According to RPBE on r2SCAN+rVV10 geometries, one Cr atom on free-standing graphene with a N-substituted C monovacancy (3 N atoms replacing the rim atoms) (remark: the same calculation in r2SCAN+rVV10 missed its lab check; the saddle is unconfirmed) has a transition-state energy relative to the isolated atom, for passage through the sheet of -1.30 eV and a saddle-point energy for permeation through the sheet, relative to an adatom on the pristine sheet of -1.34 eV. At the r2SCAN+rVV10 level, one Hf atom on free-standing monolayer InSe with one Se vacancy in the upper face (remark: this method missed its lab check; may not be converged; the atom pulls one of the sheet's from its place; the highest hop lies on one face, not in the crossing) shows a transition-state energy relative to the isolated atom, for passage through the sheet of -4.03 eV, an E_TS for penetration vs. bulk Hf of 2.66 eV and a saddle-point energy for permeation through the sheet, relative to an adatom on the pristine sheet of 0.62 eV. At the rev-vdW-DF2 on r2SCAN+rVV10 geometries level, one sodium atom on an unsupported 1T-phase ZrS2 monolayer with one sulfur vacancy on the upper side (remark: the same calculation in r2SCAN+rVV10 missed its lab check) shows a transition-state energy relative to the isolated atom, for passage through the sheet of 0.74 eV and a saddle-point energy for permeation through the sheet, relative to an adatom on the pristine sheet of 3.19 eV. At the rev-vdW-DF2 on r2SCAN+rVV10 geometries level, one Y atom on free-standing monolayer 1H-MoS2 with two neighbouring empty S columns (remark: the same calculation in r2SCAN+rVV10 missed its lab check) shows a transition-state energy relative to the isolated atom, for passage through the sheet of -2.75 eV and a saddle-point energy for permeation through the sheet, relative to an adatom on the pristine sheet of -0.22 eV.